## methylated amorphous SiO2 (a model of SiOCH), with 2.8 Si-CH3 and 1.4 OH per nm², reaction O-H* + Mo(NMe2)4 → O-Mo(NMe2)3* + HNMe2 (Mo(NMe2)4 = tetrakis(dimethylamido)molybdenum), 1.45 nm² cell
optB88-vdW//r2SCAN+rVV10 results
remark: not checked against measurements; one patch of a glass that a learned potential made; the slab may have a lower form
E(separated products) − E(separated reactants): -0.91 eV
reaction energy between isolated reactants and isolated products, surface annealed: -1.00 eV

## the reaction CH3NH* → CH2NH* + H* on Si-terminated C49-TiSi2(021) (axes a < c < b)
rev-vdW-DF2 results
remark: not checked against measurements; the surface itself rearranges
surface reaction energy ΔE, each adsorbate in its own cell: 0.58 eV

## reaction Mo(Cp)* + O* → Mo* + cyclo[CH(O)CHCHCHCH]* on Mo(321)
rev-vdW-DF2 results
remark: this method puts whole depositions too far uphill
surface reaction energy ΔE, each adsorbate in its own cell: 1.71 eV

## H-transfer step from adsorbed CH3CH2OH to the Ru(0001) surface, CH3CH2OH* → CH3CH2O* + H*
r2SCAN+rVV10//rev-vdW-DF2 results
remark: not checked against measurements
surface reaction energy ΔE, each adsorbate in its own cell: -0.83 eV

## SiFI3* dissociation to SiI3* + F* on the NiSi(111) surface exposing both Ni and Si
optB88-vdW//rev-vdW-DF2 results
remark: not checked against measurements
surface reaction energy ΔE, each adsorbate in its own cell: -1.54 eV

## the reaction Al(CH3)F2* → AlF2* + CH3* on Al-terminated RuAl(100)
optB88-vdW//rev-vdW-DF2 results
remark: this method puts whole depositions too far uphill
surface reaction energy ΔE, each adsorbate in its own cell: 0.79 eV

## elementary step cyclo[C(CH2)CHCHCHCH]* + O* -> cyclo[C(CH)CHCHCHCH]* + OH* on the Rh(211) surface
optB88-vdW//rev-vdW-DF2 results
remark: not checked against measurements
surface reaction energy ΔE, each adsorbate in its own cell: 0.31 eV

## Si(100)-(2×1) passivated with one Cl per dimer atom (two per dimer), etch step (*Ge)SiCl3 + HCl(g) → *GeH + SiCl4(g) (HCl breaking the last Si-Ge back bond; once the site has reacted with 2 Cl2; Ge in place of two of the site's Si neighbours), 1.18 nm² cell
r2SCAN+rVV10 results
remark: not checked against measurements; includes the strain of a crowded layer; other bonds change too
energy of reaction between the separated reactants and the separated products: -2.71 eV
reaction energy from the separated reactants to the adsorbed products, before desorption: -3.06 eV
energy to desorb the gaseous product: 0.35 eV

## bare W(110), reaction SiH3(NSi2H6) → Si3NH7* + H* + H* (in which further bonds part too), 1.13 nm² cell
RPBE//r2SCAN+rVV10 results
remark: not checked against measurements; other bonds change too; the path is probably at a poor site
ΔEr for forming the adsorbed products from the non-interacting reactants: -3.68 eV

## the reaction IrO(hfac)* → IrO* + hfac* on Ir(111), hfac: hexafluoroacetylacetonate
optB88-vdW//rev-vdW-DF2 results
remark: this method puts whole depositions too far uphill
surface reaction energy ΔE, each adsorbate in its own cell: -0.52 eV

## the reaction Rh(C2H5)(PF3)2* → Rh(C2H4)(PF3)2* + H* on Al/Rh-terminated RhAl(110)
rev-vdW-DF2 results
remark: this method puts whole depositions too far uphill
surface reaction energy ΔE, each adsorbate in its own cell: -0.34 eV

## reaction SiCl* → Cl* + Si* on Si-terminated tetragonal MoSi2(112) precovered with 4.8 Si per nm², 1.24 nm² cell
RPBE//rev-vdW-DF2 results
remark: not checked against measurements; an adsorbed state may be short-lived
surface reaction energy ΔE, each adsorbate in its own cell: -0.06 eV

## the reaction C2H2* → CHC* + H* on Si-terminated NbSi2(10-12)
rev-vdW-DF2 results
remark: not checked against measurements
surface reaction energy ΔE, each adsorbate in its own cell: -0.17 eV

## Al(CH2CHCH2)(C2H5)* → Al(CH2CHCH2)* + C2H5* on Al/Co-terminated CoAl(110)
r2SCAN+rVV10//rev-vdW-DF2 results
remark: this method puts whole depositions too far uphill; the slab's lower magnetic state isn't used
surface reaction energy ΔE, each adsorbate in its own cell: 0.00 eV

## amorphous SiOCN with 11 at.% H (Si40O40N18C10H14 model), reaction Si-N + H2O → Si-OH + H-N of one molecule with one Si-N bond, at one 1.73 Å bond picked for a low transition state, with the attacked Si bonded to 2 O, 1 N and 1 C, and the leaving N to 3 Si at angles of 107° and 135° to the bond
rev-vdW-DF2 on r2SCAN+rVV10 geometries results
remark: the same calculation in r2SCAN+rVV10 missed its lab check on reaction energies; the glass is a bond-switching model; the attacked bond doesn't fully break
energy of reaction from the separated gas molecule and glass, negative when energetically favored: 0.36 eV

## the reaction CH3OH* → CH2OH* + H* on Si-terminated tetragonal WSi2(112)
RPBE//rev-vdW-DF2 results
remark: not checked against measurements
surface reaction energy ΔE, each adsorbate in its own cell: -0.51 eV

## amorphous SiO2 with one OH group to six Si (modelled as Si36O75H6), reaction Si-OH + H2O → Si-OH + H2O of one molecule with one Si-OH bond, mean over 3 typical bonds
PBE0-D3(BJ) on r2SCAN+rVV10 geometries results
remark: the same calculation in r2SCAN+rVV10 missed its lab check on reaction energies; the glass is a bond-switching model; an exchange, so it measures only a rearrangement of the glass
reaction energy (relative to the gas-phase molecule and pristine glass, by-product in the gas phase, negative if exothermic): -0.01 eV

## decomposition of adsorbed (CH3)3CNH2 to adsorbed CH3C(CH3)CH3 and NH2 over the Mo/N-terminated (001) surface of β-Mo2N
optB88-vdW//rev-vdW-DF2 results
remark: not checked against measurements
surface reaction energy ΔE, each adsorbate in its own cell: -0.32 eV

## amorphous Al2O3 with 7.2 OH per nm², reaction MoCl5 → MoCl4* + Cl* at a full inhibitor layer of (dimethylamino)dimethyl(octyl)silane (bound by SiMe2(nOct)(NMe2) + H* → SiC10H23* + C2H7N; 2.7 per nm²), less one molecule per cell,, 1.11 nm² cell
HSE06-D3(BJ)//r2SCAN+rVV10 results
remark: not checked against measurements; energies may be too low, as the slab itself rearranged; in the adsorbed product the ligand only bridges to the surface; one patch of a glass that a learned potential made; the slab has a lower form
ΔEr for forming the adsorbed products from the non-interacting reactants: -1.21 eV

## bare (100) face of TiN, reaction triazole → C2H2N3* + H* (by N-H scission, with the H going to the surface's N; triazole = 1,2,4-triazole), 1.16 nm² cell
rev-vdW-DF2//r2SCAN+rVV10 results
remark: not checked against measurements
reaction energy to the adsorbed products relative to the separated reactants (annealed surface): -1.15 eV

## NH2/NH-terminated amorphous Si3N4 (4.3 NH2/nm², 4.3 NH/nm²), reaction N-H* + HfCpCl3 → N-Hf(C5H5)Cl2* + HCl (HfCpCl3 = trichloro(cyclopentadienyl)hafnium), 1.16 nm² cell
HSE06-D3(BJ)//r2SCAN+rVV10 results
remark: not checked against measurements; its edge-sharing tetrahedra may be unusually reactive; one patch of a glass that a learned potential made; the slab has a lower form
E(separated products) − E(separated reactants): -0.48 eV